Simulation summary

H_i in a-In-Ga-O (In:Ga = 1:2), averaged across samples
functional: HSE06 (relaxed in HSE06) + transition-state theory with r²SCAN prefactors
remark: a learned potential made the glass; the activation energy is too high, to judge by measurements
lg(D / cm² s⁻¹) at 100 °C, Fermi level at E_C, with trapping at charge -1: -19.0

H_i in a-In-Ga-O (In:Ga = 2:1), number of atoms: 180, sample index: 4
functional: DD-PBE0 + transition-state theory with r²SCAN prefactors
remark: a learned potential made the glass; the activation energy is too high, to judge by measurements
base-10 logarithm of the defect diffusivity in cm²/s at 100 °C in the +1 charge state: -17.3
base-10 logarithm of the defect diffusivity in cm²/s at 200 °C in the +1 charge state: -14.2
base-10 logarithm of the defect diffusivity in cm²/s at 300 °C in the +1 charge state: -12.1

H_i in a-In-Ge-O (In:Ge = 5:1), number of atoms: 155, sample index: 3
functional: HISS + transition-state theory with r²SCAN prefactors
remark: a learned potential made the glass; the activation energy is too high, to judge by measurements on In-Ga-Zn oxides
base-10 logarithm of the defect diffusivity in cm²/s at 100 °C in the +1 charge state: -18.3
base-10 logarithm of the defect diffusivity in cm²/s at 200 °C in the +1 charge state: -14.7
base-10 logarithm of the defect diffusivity in cm²/s at 300 °C in the +1 charge state: -12.4
base-10 logarithm of the defect diffusivity in cm²/s at 400 °C in the +1 charge state: -10.7

hydrogen interstitial (H_i) in a-In-Ga-Zn-O with In:Ga:Zn = 3:1:2, averaged across samples
functional: r²SCAN + transition-state theory
remark: a learned potential made the glass; the activation energy is too high, to judge by measurements
lg(D / cm² s⁻¹) at 100 °C, Fermi level at E_C, with trapping at charge -1: -17.3
lg(D / cm² s⁻¹) at 200 °C, Fermi level at E_C, with trapping at charge -1: -14.0
lg(D / cm² s⁻¹) at 300 °C, Fermi level at E_C, with trapping at charge -1: -11.9

oxygen vacancy (V_O) in amorphous indium gallium zinc oxide with In:Ga:Zn = 2:1:1, number of atoms: 171, sample index: 4
functional: r²SCAN + transition-state theory
remark: a learned potential made the glass; not checked against measurements; corrected for the glass's own relaxation
lg(D / cm² s⁻¹) at 100 °C, Fermi level at E_C, with trapping at charge 0: -17.0
lg(D / cm² s⁻¹) at 200 °C, Fermi level at E_C, with trapping at charge 0: -13.8
lg(D / cm² s⁻¹) at 300 °C, Fermi level at E_C, with trapping at charge 0: -11.7
lg(D / cm² s⁻¹) at 400 °C, Fermi level at E_C, with trapping at charge 0: -10.3

H at an interstitial site in amorphous InGaZnO4 formed by cooling at 270 K/ps, number of atoms: 168, sample index: 5
functional: DD-PBE0 + transition-state theory with r²SCAN prefactors
remark: a learned potential made the glass; the activation energy is too high, to judge by measurements
lg(D / cm² s⁻¹) at 100 °C, Fermi level at E_C, with trapping at charge -1: -25.1
lg(D / cm² s⁻¹) at 200 °C, Fermi level at E_C, with trapping at charge -1: -19.9
lg(D / cm² s⁻¹) at 300 °C, Fermi level at E_C, with trapping at charge -1: -16.5
lg(D / cm² s⁻¹) at 400 °C, Fermi level at E_C, with trapping at charge -1: -14.0

an O vacancy in amorphous Ga-Zn oxide (Ga:Zn = 5:1), 174-atom sample no. 5
functional: HSE06 + transition-state theory with r²SCAN prefactors
remark: a learned potential made the glass; not checked against measurements; corrected for the glass's own relaxation
lg(D / cm² s⁻¹) at 100 °C, Fermi level at E_C, with trapping at charge 0: -30.8
lg(D / cm² s⁻¹) at 200 °C, Fermi level at E_C, with trapping at charge 0: -24.4
lg(D / cm² s⁻¹) at 300 °C, Fermi level at E_C, with trapping at charge 0: -20.2
lg(D / cm² s⁻¹) at 400 °C, Fermi level at E_C, with trapping at charge 0: -17.3

interstitial H in amorphous In-Sn-Zn oxide (In:Sn:Zn = 1:1:1), 150-atom sample no. 4
functional: HSE06 + transition-state theory with r²SCAN prefactors
remark: a learned potential made the glass; the activation energy is too high, to judge by measurements on In-Ga-Zn oxides
base-10 logarithm of the defect diffusivity in cm²/s at 100 °C in the +1 charge state: -18.9
base-10 logarithm of the defect diffusivity in cm²/s at 200 °C in the +1 charge state: -15.1
base-10 logarithm of the defect diffusivity in cm²/s at 300 °C in the +1 charge state: -12.7
base-10 logarithm of the defect diffusivity in cm²/s at 400 °C in the +1 charge state: -10.9

H_i in a-In-Hf-O (In:Hf = 5:1), number of atoms: 155, sample index: 5
functional: r²SCAN + transition-state theory
remark: a learned potential made the glass; the activation energy is too high, to judge by measurements on In-Ga-Zn oxides
base-10 logarithm of the defect diffusivity in cm²/s at 100 °C in the +1 charge state: -14.4
base-10 logarithm of the defect diffusivity in cm²/s at 200 °C in the +1 charge state: -11.8
base-10 logarithm of the defect diffusivity in cm²/s at 300 °C in the +1 charge state: -10.1
base-10 logarithm of the defect diffusivity in cm²/s at 400 °C in the +1 charge state: -8.9

H_i in a-In-Ti-O (In:Ti = 5:1), number of atoms: 155, sample index: 3
functional: HISS + transition-state theory with r²SCAN prefactors
remark: a learned potential made the glass; the activation energy is too high, to judge by measurements on In-Ga-Zn oxides
base-10 logarithm of the defect diffusivity in cm²/s at 100 °C in the +1 charge state: -20.2
base-10 logarithm of the defect diffusivity in cm²/s at 200 °C in the +1 charge state: -16.3
base-10 logarithm of the defect diffusivity in cm²/s at 300 °C in the +1 charge state: -13.8
base-10 logarithm of the defect diffusivity in cm²/s at 400 °C in the +1 charge state: -12.0

H_i in a-In-W-O (In:W = 14:1), number of atoms: 156, sample index: 4
functional: HSE06 (relaxed in HSE06) + transition-state theory with r²SCAN prefactors
remark: a learned potential made the glass; the activation energy is too high, to judge by measurements on In-Ga-Zn oxides
base-10 logarithm of the defect diffusivity in cm²/s at 100 °C in the +1 charge state: -16.0
base-10 logarithm of the defect diffusivity in cm²/s at 200 °C in the +1 charge state: -13.1
base-10 logarithm of the defect diffusivity in cm²/s at 300 °C in the +1 charge state: -11.3
base-10 logarithm of the defect diffusivity in cm²/s at 400 °C in the +1 charge state: -9.9

oxygen vacancy (V_O) in amorphous indium gallium zinc oxide with In:Ga:Zn = 1:4:1, number of atoms: 174, sample index: 2
functional: HISS + transition-state theory with r²SCAN prefactors
remark: a learned potential made the glass; not checked against measurements
base-10 logarithm of the defect diffusivity in cm²/s at 100 °C in the +2 charge state: -22.8
base-10 logarithm of the defect diffusivity in cm²/s at 200 °C in the +2 charge state: -18.4
base-10 logarithm of the defect diffusivity in cm²/s at 300 °C in the +2 charge state: -15.4
base-10 logarithm of the defect diffusivity in cm²/s at 400 °C in the +2 charge state: -13.3